r²SCAN+rVV10 run on hydroxylated α-cristobalite SiO2(101) (single silanols, 4.9 OH/nm²), reaction O-AlCl2* + OH → O-AlCl(OH)* + Cl (ligand's substitution by a radical; following O-H* + AlCl3 → O-AlCl2* + HCl; the grafted Al is bonded to one O and one OH of the surface), computational cell spanning 1.63 nm^2 finished: Al–O interatomic distance for the new bond in the product structure = 1.72 angstrom